Computed values

r2SCAN predicts that CaLa3Y3 in P-1 has a log moment slope with log volume of 1.34 and a hydrostatic bulk modulus of 28.0 GPa.
r2SCAN gives Hf2ZrCo4Si4 in Immm a log moment slope with log volume of 4.07 and a hydrostatic bulk modulus of 185 GPa.
r2SCAN gives Mn2CuAl3 in Cmmm a log moment slope with log volume of 1.10 and a hydrostatic bulk modulus of 110 GPa.
In experiments on NbSe2 (P63/mmc), the bulk modulus is 41 GPa. r2SCAN+rVV10 predicts that 4H-niobium diselenide in P-6m2 has a log moment slope with log volume of 2.43 and a hydrostatic bulk modulus of 35.4 GPa.